[DFT-r2SCAN] TiNb11 in #65, [100] axis strained uniaxially by -3%: average volume per atom = 18 Å³/atom
[DFT-PBEsol] PbCd2Se3 in #11: average volume per atom = 25 Å³/atom
[MACE-MPA-0 (machine-learned potential)] Ba3Ga2Ge2 in #71: frequency of the lowest Γ-point optical mode (negative values denote imaginary frequencies) = 45.20 1/cm
[r2SCAN-L] Co2N in #60: N(E) within ~0.4 eV of E_F = 1.052 states/eV per atom